DFT results

Crystal; Case; Method; Remark; Average carbon–titanium distance for the bonds that attach the adsorbate to the surface [angstrom]; Average nitrogen–titanium distance for the bonds that attach the adsorbate to the surface [angstrom]; Average Bader partial charge of the largest surface-bound fragment of a molecule [e]; Δμ_z of the cell relative to the uninhibited surface, with z along the outward normal and positive meaning positive end outward [e Å]
bare TiN(100) surface; inhibitor layer of (dimethylamino)dimethyl(3,3,3-trifluoropropyl)silane (bound by SiMe2(C2H4CF3)(NMe2) → SiC7H15NF3* + ½ H2), 1.78 nm² slab cell, inhibitor loading 0.6 molecules/nm²; r²SCAN+rVV10; this layer may not form; 2.22; 2.43; -0.68; 0.06